## Ca2AsI (R-3m), spin-unpolarized
DFT-r2SCAN results
calculated minimum direct band gap: 2.19 eV

## Na4LiF5 (C2/m)
DFT-PBE results
calculated minimum direct band gap: 6.36 eV

## Al2AsP (Pmc21)
HSEsol results
calculated minimum direct band gap: 2.38 eV
crystallographic density Dx: 3.11 g/cc
decomposition energy ΔEd (compound minus competing phases): 8 meV atom⁻¹

## MnSbF7 (Cmcm)
r2SCAN+U results
calculated minimum direct band gap: 2.46 eV